Computed values

a film of monoclinic ScTaO4(010) on rhombohedral Bi2Se3(0001) was studied in r²SCAN+rVV10, where its work of separation W_sep equals 0.32 J/m², its d_min (film–substrate) equals 3.00 Å and its interface dipole (ID) equals 0.20 eV.
a film of L12 ScRh3(100) on trigonal La2O3(0001) was studied in r²SCAN+rVV10 (remark: this method failed a lab check: work of separation), where its work of separation W_sep equals 1.61 J/m².
Within DFT (r2SCAN), largely disordered Al3Ru on amorphous HfO2 with 4.5 O/nm² between them (remark: a learned potential made the glass) is found to have a Φ_m of the separated electrode of 4.641 eV.
a film of tetragonal AlGaAs2(001) [zincblende (100)] on tetragonal MgF2(100) was studied in r²SCAN+rVV10, where its work of separation W_sep equals 0.21 J/m², its d_min (film–substrate) equals 2.26 Å and its interface dipole (ID) equals 0.20 eV.
a film of tetragonal ZnP2(001) on SiO2(001) (P41212) was studied in r²SCAN+rVV10, where its d_min (film–substrate) equals 1.95 Å and its interface dipole (ID) equals -2.21 eV.
Within r²SCAN+rVV10 with HSE06 band edges, P4/mbm Hf3Si2(110) on P2/c ZnWO4(110) (remark: this method failed a lab check: a barrier's change between two metals on one substrate) is found to have a barrier height Φ_Bn of 0.48 eV and a barrier height Φ_Bp of 3.87 eV.
Within r²SCAN+rVV10, I-42d CuInS2(110) on F-43m GaP(110) (remark: this method missed its lab check) is found to have a conduction band discontinuity ΔE_c (positive if higher in CuInS2) of -1.11 eV.
Within a dielectric-dependent hybrid + spin-orbit coupling, the PbHfO3/YScO3 interface (substrate: PrScO3(001)) is found to have a valence band discontinuity ΔE_v (positive if higher in PbHfO3) of 0.784 eV, a calculated band gap E_g of PbHfO3 of 3.424 eV and a calculated band gap E_g of YScO3 of 6.354 eV.
Hg0.625Mg0.375S/Cd0.875Mg0.125S on InP(001) was studied in HSE06 + spin-orbit coupling, where its conduction band discontinuity ΔE_c (positive if higher in Cd0.875Mg0.125S) equals 0.484 eV, its valence band discontinuity ΔE_v (positive if higher in Hg0.625Mg0.375S) equals 0.300 eV, its calculated band gap E_g of Hg0.625Mg0.375S equals 1.524 eV and its calculated band gap E_g of Cd0.875Mg0.125S equals 2.309 eV.
Within r²SCAN+rVV10, a film of hexagonal BN(0001) on fcc Cu(111) (remark: an idealized interface; this method failed its lab check) is found to have an inverse interface capacitance (electronic and ionic response) of -1.9 m²/F and a static EOT adder with relaxed ions of -0.7 Å.
Within r²SCAN with HSE06 band edges, the a-SiO2/Ni3La interface (remark: a learned potential made the glass; doubtful) is found to have a barrier height Φ_Bp of 5.89 eV.
Within r²SCAN+rVV10 with dielectric-dependent hybrid r²SCAN band edges, a tetragonal CdSnAs2(110)/cubic InP(110) junction (remark: not checked against measurements) is found to have a valence band discontinuity ΔE_v (positive if higher in CdSnAs2) of 0.53 eV and a conduction band discontinuity ΔE_c (positive if higher in CdSnAs2) of -0.82 eV.
Within r²SCAN+rVV10, a film of cubic PbS(100) on rhombohedral BaTiO3(11-20) is found to have a work of separation W_sep of 0.57 J/m², a d_min (film–substrate) of 2.39 Å and an interface dipole (ID) of 0.21 eV.
amorphous SiO2/largely crystalline HfO2 with an oxide layer whose cations are 75% Be and 25% Sc was studied in DFT (r2SCAN) (remark: a learned potential made the glass), where its V_th shift equals 0.051 V, its added stack thickness Δt equals 1.360 Å and its energy per cation relative to the crystalline oxide equals 0.407 eV.
Pnma NiGe(001) on P21 Te2O5(001) was studied in r²SCAN+rVV10, where its d_min (film–substrate) equals 1.85 Å and its interface dipole (ID) equals -1.02 eV.
the SrHfO3/LaScO3 interface (substrate: KNbO3(001)) was studied in a dielectric-dependent hybrid + spin-orbit coupling, where its valence band discontinuity ΔE_v (positive if higher in SrHfO3) equals -0.540 eV, its calculated band gap E_g of SrHfO3 equals 6.318 eV and its calculated band gap E_g of LaScO3 equals 6.197 eV.